* PuSc2Cl6 (#12): r2SCAN+rVV10 electron m* (∥ b) 2.2 m_e, conduction-band effective mass at 26° from the normal to the (001) plane 8.1 m_e